Calculated properties

Crystal  Space group  Case  Functional  Remark  Result
niobium gallium carbide  R3m  -  vdW-DF3-opt1  -  electronic density of states near the Fermi level (within about 0.4 eV) 0.370 states/eV per atom
scandium(III) telluride  I41md  -  WC  doubtful  mh* (harmonic average over directions) 1.464 m₀
CrAu5  Cmmm  -  PBEsol+DMFT  -  largest long-lived d-shell local moment in the paramagnetic state 4.484 Bohr magnetons; largest unscreened (instantaneous) d-shell local moment 4.545 Bohr magnetons
Mg2YLuAu4Zn4  P2/m  1/1 superlattice  MS-PBEl  -  electronic density of states near the Fermi level (within about 0.4 eV) 0.413 states/eV per atom